Crystal, Case, Functional, Remark, Reactive adsorption energy from the gas (negative if exothermic) [eV]
Hf(OiPr)4 adsorbed on amorphous SiO2 with 2.1 OSiMe3 and 2.1 OH per nm², "coverage 0.69 per nm², reacted: split into HfSiC12H30O4 (with C3H9OSi from the surface, on O) and C3H7O (on Si), 1 Hf-O bond opened", HSE06-D3//r²SCAN+rVV10, "not checked against measurements; one small patch, and a learned potential made the glass; counts from the monomer, though the vapour can be largely dimers; the surface is metastable, as it has a lower form; other products may be lower", -1.08
HfCl4 on the bare p(2×2)-reconstructed Si(100) surface with buckled dimers, "coverage 0.85 per nm², reacted: split into HfCl2 (on Si) and 2 × Cl (on Si), 2 Hf-Cl bonds opened", r²SCAN+rVV10, this method missed its lab check; other products may be lower, -2.42
"Zr(NMe2)4 adsorbed on hydroxylated monoclinic HfO2(-111), with 2.3 terminal OH and 2.3 bridging OH per nm²", "coverage 0.76 per nm², reacted: split into ZrC6H18N3 (on Hf and O) and C2H7N (with H from the surface, unbound), 1 Zr-N bond opened", r²SCAN+rVV10, not checked against measurements; other products may be lower, -4.16
trisilylamine adsorbed on bare monoclinic ZrO2(-111), "coverage 0.75 per nm², reacted: split into SiH3 (on O) and Si2NH6 (on Zr), 1 Si-N bond opened", RPBE-D3//r²SCAN+rVV10, not checked against measurements; other products may be lower, -2.08
hexafluoroacetylacetone (enol) adsorbed on bare α-Al2O3(0001), "coverage 0.73 per nm², reacted: split into C5HO2F6 (on Al) and H (on O), 1 O-H bond opened", ωB97M-V//r²SCAN+rVV10, not checked against measurements; other products may be lower, -3.01
COS adsorbed on the clean Ru(0001) surface, "coverage 0.99 per nm², reacted: split into CO (on Ru) and S (on Ru), 1 S-C bond opened", rev-vdW-DF2, the same calculation in r2SCAN+rVV10 missed its lab check; other products may be lower, -4.07
"Sn(NMe2)4 adsorbed on bare Ge(100), with buckled dimers (p(2×2))", "coverage 0.78 per nm², reacted: split into SnC6H18N3 (on Ge) and C2H6N (on Ge), 1 Sn-N bond opened", RPBE-D3//r²SCAN+rVV10, the same calculation in r2SCAN+rVV10 missed its lab check; other products may be lower, -3.47
BCl3 adsorbed on bare β-Si3N4(0001), "coverage 0.67 per nm², reacted: split into BCl2 (on N and Si) and Cl (on Si), 1 B-Cl bond opened", HSE06-D3//r²SCAN+rVV10, "not checked against measurements; the surface is metastable, as it has a lower form; other products may be lower", -4.60